Computed values

When K2NiP (P-6m2) is calculated with r2SCAN+rVV10, the current spin polarization P (majority minus minority) is 0.0 %, the RMS Fermi velocity vF,rms is 6.27 10⁵ m/s, the smallest principal plasma frequency is 0.67 eV, the resistivity–MFP product is 25.6 10⁻¹⁶ Ω m², the best-axis ρλ product is 8.8 10⁻¹⁶ Ω m² and the highest ρλ among the transport axes is 690.0 10⁻¹⁶ Ω m².

We ran r2SCAN on Mo3V3P2 (I222, orthorhombic) and found that its current spin polarization P (majority minus minority) is 0.0 %, its smallest principal plasma frequency is 1.57 eV, its maximum plasma frequency over all directions is 2.23 eV, its resistivity–MFP product is 33.0 10⁻¹⁶ Ω m², its best-axis ρλ product is 22.3 10⁻¹⁶ Ω m² and its highest ρλ among the transport axes is 46.6 10⁻¹⁶ Ω m².

When MgSc3O4 (Pm-3m) is calculated with r2SCAN, the current spin polarization P (majority minus minority) is 0.0 %, the smallest principal plasma frequency is 6.15 eV, the maximum plasma frequency over all directions is 6.15 eV, the resistivity–MFP product is 9.6 10⁻¹⁶ Ω m², the best-axis ρλ product is 9.6 10⁻¹⁶ Ω m² and the highest ρλ among the transport axes is 9.6 10⁻¹⁶ Ω m².

When Cu4LaPO (P-3m1, trigonal) is calculated with r2SCAN+rVV10, the current spin polarization P (majority minus minority) is 0.0 %, the RMS Fermi velocity vF,rms is 4.24 10⁵ m/s, the smallest principal plasma frequency is 0.77 eV, the resistivity–MFP product is 23.6 10⁻¹⁶ Ω m², the best-axis ρλ product is 16.4 10⁻¹⁶ Ω m² and the highest ρλ among the transport axes is 190.0 10⁻¹⁶ Ω m².

We ran PBE on Ir2Ni4Lu3B3 (C2, monoclinic) and found that its current spin polarization P (majority minus minority) is 0.0 %.

When Pd2Ca2H5 (P4/mmm, tetragonal) is calculated with r2SCAN+rVV10, the current spin polarization P (majority minus minority) is 0.0 %, the RMS Fermi velocity vF,rms is 8.12 10⁵ m/s, the smallest principal plasma frequency is 2.84 eV, the resistivity–MFP product is 17.8 10⁻¹⁶ Ω m², the best-axis ρλ product is 14.6 10⁻¹⁶ Ω m² and the highest ρλ among the transport axes is 31.4 10⁻¹⁶ Ω m².

When TiNi3-type Pd3Th is calculated with r2SCAN, the current spin polarization P (majority minus minority) is 0.0 %, the smallest principal plasma frequency is 3.07 eV, the maximum plasma frequency over all directions is 3.12 eV, the resistivity–MFP product is 33.1 10⁻¹⁶ Ω m², the best-axis ρλ product is 30.3 10⁻¹⁶ Ω m² and the highest ρλ among the transport axes is 34.6 10⁻¹⁶ Ω m².

We ran r2SCAN on Pt4Th3 (I-43d, cubic) and found that its current spin polarization P (majority minus minority) is 0.0 %, its smallest principal plasma frequency is 3.12 eV, its maximum plasma frequency over all directions is 3.12 eV, its resistivity–MFP product is 23.7 10⁻¹⁶ Ω m², its best-axis ρλ product is 23.7 10⁻¹⁶ Ω m² and its highest ρλ among the transport axes is 23.7 10⁻¹⁶ Ω m².

When Al5Mo (R-3c, rhombohedral) is calculated with r2SCAN, the current spin polarization P (majority minus minority) is 0.0 %, the smallest principal plasma frequency is 3.83 eV, the maximum plasma frequency over all directions is 4.11 eV, the resistivity–MFP product is 21.6 10⁻¹⁶ Ω m², the best-axis ρλ product is 19.9 10⁻¹⁶ Ω m² and the highest ρλ among the transport axes is 22.6 10⁻¹⁶ Ω m².

When WBiO3 (Pm-3m, cubic) is calculated with r2SCAN, the current spin polarization P (majority minus minority) is 0.0 %, the smallest principal plasma frequency is 4.76 eV, the maximum plasma frequency over all directions is 4.76 eV, the resistivity–MFP product is 10.2 10⁻¹⁶ Ω m², the best-axis ρλ product is 10.2 10⁻¹⁶ Ω m² and the highest ρλ among the transport axes is 10.2 10⁻¹⁶ Ω m².

When Ta2BSe2 (R-3m, rhombohedral) is calculated with r2SCAN+D4, the current spin polarization P (majority minus minority) is 0.0 %, the RMS Fermi velocity vF,rms is 6.10 10⁵ m/s, the smallest principal plasma frequency is 1.50 eV, the maximum plasma frequency over all directions is 4.73 eV, the resistivity–MFP product is 19.6 10⁻¹⁶ Ω m² and the best-axis ρλ product is 13.8 10⁻¹⁶ Ω m².

We ran r2SCAN on Ti2HfSb (I-4, tetragonal) and found that its current spin polarization P (majority minus minority) is 0.0 %, its smallest principal plasma frequency is 1.00 eV, its maximum plasma frequency over all directions is 1.83 eV, its resistivity–MFP product is 42.9 10⁻¹⁶ Ω m², its best-axis ρλ product is 25.5 10⁻¹⁶ Ω m² and its highest ρλ among the transport axes is 65.2 10⁻¹⁶ Ω m².

We ran r2SCAN on Nb3NaO4 (P-4m2, tetragonal) and found that its current spin polarization P (majority minus minority) is 0.0 %, its smallest principal plasma frequency is 0.79 eV, its maximum plasma frequency over all directions is 3.08 eV, its resistivity–MFP product is 21.0 10⁻¹⁶ Ω m², its best-axis ρλ product is 14.6 10⁻¹⁶ Ω m² and its highest ρλ among the transport axes is 166.1 10⁻¹⁶ Ω m².

We ran r2SCAN on Tl3Sc5 (I4/mcm, tetragonal) and found that its current spin polarization P (majority minus minority) is -9 %, its smallest principal plasma frequency is 0.84 eV, its maximum plasma frequency over all directions is 2.72 eV, its resistivity–MFP product is 58.9 10⁻¹⁶ Ω m², its best-axis ρλ product is 27.3 10⁻¹⁶ Ω m² and its highest ρλ among the transport axes is 139.9 10⁻¹⁶ Ω m².

When Nb2V3Ga (R-3m) is calculated with r2SCAN, the current spin polarization P (majority minus minority) is 0.0 %, the smallest principal plasma frequency is 3.04 eV, the maximum plasma frequency over all directions is 3.04 eV, the resistivity–MFP product is 13.5 10⁻¹⁶ Ω m², the best-axis ρλ product is 13.0 10⁻¹⁶ Ω m² and the highest ρλ among the transport axes is 14.6 10⁻¹⁶ Ω m².

We ran r2SCAN on Hf4AlN3 (P6_3/mmc, hexagonal) and found that its current spin polarization P (majority minus minority) is 0.0 %, its smallest principal plasma frequency is 2.90 eV, its maximum plasma frequency over all directions is 3.27 eV, its resistivity–MFP product is 25.8 10⁻¹⁶ Ω m², its best-axis ρλ product is 23.3 10⁻¹⁶ Ω m² and its highest ρλ among the transport axes is 27.2 10⁻¹⁶ Ω m².

We ran r2SCAN on Nb3Ti2S2 (I4/mmm, tetragonal) and found that its current spin polarization P (majority minus minority) is 0.0 %, its smallest principal plasma frequency is 1.03 eV, its maximum plasma frequency over all directions is 5.20 eV, its resistivity–MFP product is 13.5 10⁻¹⁶ Ω m², its ρλ product along the best axis is 9.2 10⁻¹⁶ Ω m² and its highest ρλ among the transport axes is 184.6 10⁻¹⁶ Ω m².

When CaLiGe (Pnma, orthorhombic) is calculated with r2SCAN, the current spin polarization P (majority minus minority) is 0.0 %, the smallest principal plasma frequency is 2.15 eV, the maximum plasma frequency over all directions is 3.90 eV, the resistivity–MFP product is 22.0 10⁻¹⁶ Ω m², the best-axis ρλ product is 12.4 10⁻¹⁶ Ω m² and the highest ρλ among the transport axes is 37.6 10⁻¹⁶ Ω m².

When SnRh (P2_13, cubic) is calculated with r2SCAN, the current spin polarization P (majority minus minority) is 0.0 %, the smallest principal plasma frequency is 1.88 eV, the maximum plasma frequency over all directions is 1.88 eV, the resistivity–MFP product is 46.8 10⁻¹⁶ Ω m², the best-axis ρλ product is 46.8 10⁻¹⁶ Ω m² and the highest ρλ among the transport axes is 46.8 10⁻¹⁶ Ω m².

When LuSc2Ru (I-42m) is calculated with r2SCAN, the current spin polarization P (majority minus minority) is -10 %, the smallest principal plasma frequency is 1.48 eV, the maximum plasma frequency over all directions is 1.90 eV, the resistivity–MFP product is 35.2 10⁻¹⁶ Ω m², the best-axis ρλ product is 27.6 10⁻¹⁶ Ω m² and the highest ρλ among the transport axes is 40.9 10⁻¹⁶ Ω m².

When Pb6PdCs2 (P-62m, hexagonal) is calculated with r2SCAN+rVV10, the current spin polarization P (majority minus minority) is 0.0 %, the RMS Fermi velocity vF,rms is 4.78 10⁵ m/s, the smallest principal plasma frequency is 1.11 eV, the resistivity–MFP product is 33.3 10⁻¹⁶ Ω m², the best-axis ρλ product is 13.4 10⁻¹⁶ Ω m² and the highest ρλ among the transport axes is 128.1 10⁻¹⁶ Ω m².

When Ru2Co2NdB4 (P-4, tetragonal) is calculated with r2SCAN+rVV10, the current spin polarization P (majority minus minority) is 0.0 %, the RMS Fermi velocity vF,rms is 2.07 10⁵ m/s, the smallest principal plasma frequency is 1.14 eV, the resistivity–MFP product is 34.7 10⁻¹⁶ Ω m², the best-axis ρλ product is 18.0 10⁻¹⁶ Ω m² and the highest ρλ among the transport axes is 64.9 10⁻¹⁶ Ω m².

We ran r2SCAN on GaY5Ge2 (Cmcm, orthorhombic) and found that its current spin polarization P (majority minus minority) is 0.0 %, its smallest principal plasma frequency is 0.88 eV, its maximum plasma frequency over all directions is 0.95 eV, its resistivity–MFP product is 90.6 10⁻¹⁶ Ω m², its best-axis ρλ product is 82.7 10⁻¹⁶ Ω m² and its highest ρλ among the transport axes is 97.0 10⁻¹⁶ Ω m².

When Sc7Zr3Si6 (P-62m) is calculated with r2SCAN, the current spin polarization P (majority minus minority) is 0.0 %, the smallest principal plasma frequency is 1.07 eV, the maximum plasma frequency over all directions is 1.63 eV, the resistivity–MFP product is 53.1 10⁻¹⁶ Ω m², the best-axis ρλ product is 36.7 10⁻¹⁶ Ω m² and the highest ρλ among the transport axes is 68.4 10⁻¹⁶ Ω m².

When NiTaTe5 (Cmcm, orthorhombic) is calculated with r2SCAN+rVV10, the current spin polarization P (majority minus minority) is 0.0 %, the RMS Fermi velocity vF,rms is 6.13 10⁵ m/s, the smallest principal plasma frequency is 1.36 eV, the resistivity–MFP product is 36.5 10⁻¹⁶ Ω m², the best-axis ρλ product is 20.9 10⁻¹⁶ Ω m² and the highest ρλ among the transport axes is 119.1 10⁻¹⁶ Ω m².

We ran r2SCAN on ullmannite-type PdSbSe and found that its current spin polarization P (majority minus minority) is 0.0 %.

When RuZrSi (P-62m, hexagonal) is calculated with r2SCAN, the current spin polarization P (majority minus minority) is 0.0 %, the smallest principal plasma frequency is 2.12 eV, the maximum plasma frequency over all directions is 6.36 eV, the resistivity–MFP product is 15.4 10⁻¹⁶ Ω m², the best-axis ρλ product is 6.7 10⁻¹⁶ Ω m² and the highest ρλ among the transport axes is 42.5 10⁻¹⁶ Ω m².

When Zn4Y3KTe2 (R-3m, rhombohedral) is calculated with r2SCAN, the current spin polarization P (majority minus minority) is 0.0 %, the smallest principal plasma frequency is 0.45 eV, the maximum plasma frequency over all directions is 2.70 eV, the resistivity–MFP product is 44.1 10⁻¹⁶ Ω m², the best-axis ρλ product is 30.2 10⁻¹⁶ Ω m² and the highest ρλ among the transport axes is 543.1 10⁻¹⁶ Ω m².

When W3NaO9 (Cmmm, orthorhombic) is calculated with r2SCAN+rVV10, the current spin polarization P (majority minus minority) is 0.0 %, the RMS Fermi velocity vF,rms is 7.68 10⁵ m/s, the smallest principal plasma frequency is 3.98 eV, the resistivity–MFP product is 23.2 10⁻¹⁶ Ω m², the best-axis ρλ product is 22.6 10⁻¹⁶ Ω m² and the highest ρλ among the transport axes is 23.8 10⁻¹⁶ Ω m².

When Rh3Te4 (C2/m, monoclinic) is calculated with r2SCAN, the current spin polarization P (majority minus minority) is 0.0 %.

We ran r2SCAN on NiDy2As2 (P6_3/mmc, hexagonal) and found that its current spin polarization P (majority minus minority) is 0.0 %.

We ran r2SCAN+rVV10 on ReBa3N3 (P6_3/m, hexagonal) and found that its current spin polarization P (majority minus minority) is 0.0 %, its RMS Fermi velocity vF,rms is 1.80 10⁵ m/s, its smallest principal plasma frequency is 1.27 eV, its resistivity–MFP product is 51.2 10⁻¹⁶ Ω m², its best-axis ρλ product is 36.6 10⁻¹⁶ Ω m² and its highest ρλ among the transport axes is 63.9 10⁻¹⁶ Ω m².